| Crystal | Space group | Case | Method | Remark | Result |
|---|---|---|---|---|---|
| S8Sn3V | - | nanosheet, strained +1.5% along both in-plane axes | DFT (PBEsol) | doubtful: the cells may be in different spin or electronic states, so their differences needn't come from the stated change | total magnetic moment per atom 0.08 μB per atom |
| HfTi5N6 | P2/m | -3.6% biaxial strain in the (001) plane, other dimensions held | DFT (PBEsol) | - | calculated electronic band gap 0.00 eV |
| CoNi3 | I4/mmm, tetragonal | uniaxially strained by +2% along [001] | MACE-MPA-0 (machine-learned potential) | - | energy difference ΔE with respect to the unstrained lattice 2.734 meV per atom; tension-positive uniaxial stress 4.078 GPa |
| AlGa2LuS6 | R3, rhombohedral | (0001) in-plane biaxial strain of +1.5% | DFT (PBEsol) | - | CBM effective mass 0.20 m_e |